First-principles data

When ordered ZnSnSb₀.₅P₁.₅ (space group C2) is calculated with r2SCAN+rVV10 and r2SCAN, the C44 is 50.2 GPa, the C55 is 34.7 GPa, the C66 is 49.5 GPa, the C15 is -12.0 GPa, the C25 is 0.0 GPa and the C35 is 11.6 GPa.